Computed values

[an NMR calculation (GIPAW in r2SCAN-L, calibrated on measured shifts)] Be2PH (P2_1/m), element: P: ³¹P isotropic chemical shift δ_iso = -491 ppm